DFT results

amorphous InGaZnO4 (cooled at 270 K/ps), O atom (bonded to 2 Ga and 1 Zn; 3.66 Å from the defect) at interstitial H (charge +1; as a hydroxyl; nearest metals Zn at 2.5 Å, Zn at 2.5 Å, In at 2.7 Å, Ga at 3.0 Å and Ga at 3.0 Å) by DFT-r2SCAN (remark: not checked against measurements; a learned potential made the glass; without the cell's charged background, about 0.2 eV higher per unit of positive charge; with the core hole its sign may differ) => O 1s binding energy shift without final-state effects, relative to the O average in the defect-free film 0.26 eV, O 1s binding energy shift without final-state effects, relative to the same atom in the absence of the defect 0.04 eV